In3BiO6 (space group R3), -1.2% (11-20) biaxial strain by PW91 (remark: doubtful) → orientationally averaged effective hole mass (harmonic average) 2.416 mₑ
BSb (space group F-43m) by WC → orientationally averaged effective hole mass (harmonic average) 0.202 mₑ
Mo3WSe2Te6 (space group P3m1), uniaxially strained by +3% along [1-100] by rev-vdW-DF2 (remark: doubtful) → orientationally averaged effective hole mass (harmonic average) 1.418 mₑ
AgLiH2 (space group Pmn21) by DFT-PBEsol → orientationally averaged effective hole mass (harmonic average) 0.358 mₑ, Voigt–Reuss–Hill shear modulus 22.61 GPa, modulus of elasticity (Hill average) 58.92 GPa, isotropic Poisson ratio (VRH) 0.303, isotropic aggregate VP 4.091 km/s
zinc telluride (ZnTe) by LDA (VWN) → orientationally averaged effective hole mass (harmonic average) 0.147 mₑ; vs lab value: hole mass 0.6 m_e (zinc blende, single value)
hafnium titanate (HfTiO4) (space group P21/m), under an applied pressure of 6 GPa by GLLB-SC → orientationally averaged effective hole mass (harmonic average) 1.455 mₑ
Ba3HfTi2O9 (space group Pmm2), +1.6% biaxial strain in the (001) plane by WC (remark: doubtful) → orientationally averaged effective hole mass (harmonic average) 1.221 mₑ
GaBO2S (space group Ima2), +2.4% shear strain between [010] and [001] by DFT-r2SCAN (remark: doubtful) → orientationally averaged effective hole mass (harmonic average) 3.066 mₑ